DFT results

1. Ca0.4Sr0.6Ni4O8 (R-3m), disordered solid solution: r²SCAN+U average volume per atom 12 Å³/atom